r2SCAN predicts that heavily doped InAs (F-43m) with 3.12% substitution of As by Ge ([Ge] = 5.6×10²⁰ cm⁻³) (periodically repeated neutral impurity, at the pure host's r2SCAN+rVV10 lattice constants, SOC not included) (remark: not checked against measurements) has a Fermi energy below the valence band edge for jellium doping of the pure host to the same hole density of 0.181 eV. PBEsol predicts that wurtzite AlN with Zn on 8.33% of the cation sites and Si on 8.33% of the cation sites ((0001) film at -3% biaxial strain, one quasi-random Al40Zn4Si4N48 cell, uniform polarization reversal through the layered hexagonal structure) (remark: not checked against measurements) has a ferroelectric switching barrier of 650.9 meV per formula unit, a ΔE between final and initial polarization states, E_final − E_initial, with dopants kept on their original sites of 0.7 meV per formula unit and a P_s along c (ΔP/2) of 150.5 μC/cm2. PBEsol + transition-state theory with r²SCAN vibrations predicts that the Al vacancy in trigonal Pt2Al3 (P-3m1) (remark: the same calculation in r2SCAN missed its lab check on diffusion in compounds) has a lg D of the defect itself, ⊥ c, 300 °C, D in cm² s⁻¹ of -10.6. scalar-relativistic r²SCAN predicts that an isolated pair of neutral S and Xe atoms (lowest electronic state found, head-on collision, by centre-of-mass energy) (remark: not checked against measurements) has a distance of closest approach at 1000 eV of 0.586 angstrom and a distance of closest approach at 3000 eV of 0.3926 angstrom.